Within r2SCAN+U, triclinic Ca6Ti6GeF40 [#1] is found to have a net magnetic moment of 0.00 μB per atom. Within hybrid DFT (HSE06), trigonal Rb4BiSnI3 [#164] is found to have a computed band gap of 0.30 eV. Na4SrSI4 [P42/m] was studied in diffusion Monte Carlo on cohesion (with LDA's fixed nodes, against r2SCAN), where its correction by diffusion Monte Carlo to the cohesive energy equals -0.10 eV per atom. rhombohedral CaNiPt3O8 [#166] was studied in r2SCAN+U, where its density equals 7.54 g/cm³ and its energy above competing phases equals 12 meV/atom. orthorhombic La3Fe4O12 [#25] was studied in r2SCAN+U, where its largest atomic moment equals 3.57 μB, its magnetisation equals 0.00 T, its size of the spin polarisation at Fermi level equals 0.0 % and its lead of parallel spins over the best other order equals -20 meV per magnetic atom. Within DFT-PBE, cubic CsV2F6 [#227] is found to have a volume of 16.5 Å³ per atom. tetragonal HgWO4 [#88] was studied in hybrid DFT (HSE06), where its computed least direct gap equals 3.59 eV, its density equals 9.43 g/cm³ and its energy above competing phases equals 80 meV/atom. In the lab, HgWO4 (monoclinic, C2/c) shows a density of 9.212 g/cm³. Within DFT (r2SCAN), monoclinic Ca2BC2N2(CN) [#8] is found to have a formation energy of -0.37 eV per atom. monoclinic KCd3InO5 [#10] was studied in DFT (r2SCAN), where its shear modulus equals 49 GPa and its Young's modulus equals 131 GPa. SrAu2 [P6/mmm] was studied in DFT (r2SCAN), where its computed band gap equals 0.00 eV. Within a learned potential, on a structure that the potential relaxed and DFT didn't, trigonal Bi2Ni2Cr2O11 [#150] is found to have a volume by a learned potential, on a structure that it relaxed and DFT didn't of 13.25 Å³ per atom, a formation energy by a learned potential, on a structure that it relaxed and DFT didn't of -1.381 eV per atom and an energy above rivals by a learned potential, on a structure that it relaxed and DFT didn't of 87 meV per atom. monoclinic CoBr2·2H2O [#12] was studied in r2SCAN+U+rVV10, where its computed band gap equals 2.89 eV.